rev-vdW-DF2 gives the iridium (100) surface with adsorbed SiH (A = 1.19 nm²) (remark: a forced packing, past saturation) a mean formation energy per adsorbate (14.3 per nm², against SiH4(g) and H2(g)) of -1.63 eV.

rev-vdW-DF2 gives an adlayer of atomic Ru on Al/Ru-terminated RuAl(110) (1.01 nm² cell) (remark: not checked against measurements) a mean formation energy per adsorbate (1.0 per nm², against Ru(s)) of 1.53 eV, a mean formation energy per adsorbate (15.8 per nm², against Ru(s)) of 0.47 eV and a mean formation energy per adsorbate (16.8 per nm², against Ru(s)) of 0.49 eV.

optB88-vdW//rev-vdW-DF2 gives θ-CuAl2(101) (Al/Cu termination) with a CH3O adlayer (A = 1.41 nm²) (remark: not checked against measurements; lies above a mixture of thinner and denser layers in rev-vdW-DF2) a mean formation energy per adsorbate (2.8 per nm², against CH4(g), H2O(g) and H2(g)) of -0.30 eV.

RPBE//rev-vdW-DF2 gives OH adlayer/Al-terminated D0₂₃-ZrAl3(110) (A = 1.47 nm²) (remark: not checked against measurements; the surface itself rearranges; lies above a mixture of thinner and denser layers in rev-vdW-DF2) a mean formation energy per adsorbate (8.2 per nm², against H2O(g) and H2(g)) of -1.05 eV.

r2SCAN+rVV10//rev-vdW-DF2 predicts that an adlayer of atomic P on Al/Cu-terminated η2-CuAl(001) (axes b < c < a) (1.23 nm² cell) (remark: not checked against measurements) has a mean formation energy per adsorbate (0.8 per nm², against PH3(g) and H2(g)) of -1.37 eV, a mean formation energy per adsorbate (2.4 per nm², against PH3(g) and H2(g)) of -1.25 eV, a mean formation energy per adsorbate (4.1 per nm², against PH3(g) and H2(g)) of -1.17 eV and a mean formation energy per adsorbate (4.9 per nm², against PH3(g) and H2(g)) of -1.16 eV.

RPBE//rev-vdW-DF2 predicts that an adlayer of CH on Rh(100) (1.16 nm² cell) has a mean formation energy per adsorbate (10.3 per nm², against CH4(g) and H2(g)) of 1.20 eV, a mean formation energy per adsorbate (12.0 per nm², against CH4(g) and H2(g)) of 1.40 eV and a mean formation energy per adsorbate (13.8 per nm², against CH4(g) and H2(g)) of 1.61 eV.

rev-vdW-DF2 predicts that an adlayer of OH on Al-terminated NiAl(100) (1.0 nm² cell) (remark: not checked against measurements; the surface itself rearranges) has a mean formation energy per adsorbate (13.1 per nm², against H2O(g) and H2(g)) of -1.71 eV and a mean formation energy per adsorbate (17.1 per nm², against H2O(g) and H2(g)) of -1.37 eV.

optB88-vdW//rev-vdW-DF2 gives an adlayer of iPr-amd on Al-terminated Ni2Al3(10-11) (1.93 nm² cell, iPr-amd: N,N'-diisopropylacetamidinate) (remark: not checked against measurements) a mean formation energy per adsorbate (0.5 per nm², against CH4(g), NH3(g) and H2(g)) of 3.99 eV, a mean formation energy per adsorbate (1.0 per nm², against CH4(g), NH3(g) and H2(g)) of 3.96 eV, a mean formation energy per adsorbate (1.6 per nm², against CH4(g), NH3(g) and H2(g)) of 4.08 eV and a mean formation energy per adsorbate (2.1 per nm², against CH4(g), NH3(g) and H2(g)) of 4.22 eV.

RPBE//rev-vdW-DF2 gives an adlayer of MoCp on Si-terminated Mo5Si3(110) (A = 1.01 nm²) (remark: not checked against measurements) a mean formation energy per adsorbate (1.0 per nm², against Mo(s), CH4(g) and H2(g)) of 5.43 eV, a mean formation energy per adsorbate (2.0 per nm², against Mo(s), CH4(g) and H2(g)) of 5.62 eV, a mean formation energy per adsorbate (3.0 per nm², against Mo(s), CH4(g) and H2(g)) of 5.99 eV and a mean formation energy per adsorbate (4.0 per nm², against Mo(s), CH4(g) and H2(g)) of 6.53 eV.

optB88-vdW//rev-vdW-DF2 predicts that an adlayer of acac on Pt(111) (1.69 nm² cell, acac: acetylacetonate) (remark: not checked against measurements) has a mean formation energy per adsorbate (0.6 per nm², against CH4(g), H2O(g) and H2(g)) of 4.68 eV, a mean formation energy per adsorbate (1.2 per nm², against CH4(g), H2O(g) and H2(g)) of 4.68 eV, a mean formation energy per adsorbate (1.8 per nm², against CH4(g), H2O(g) and H2(g)) of 4.66 eV, a mean formation energy per adsorbate (2.4 per nm², against CH4(g), H2O(g) and H2(g)) of 4.68 eV, a mean formation energy per adsorbate (3.0 per nm², against CH4(g), H2O(g) and H2(g)) of 4.68 eV and a mean formation energy per adsorbate (3.5 per nm², against CH4(g), H2O(g) and H2(g)) of 4.94 eV.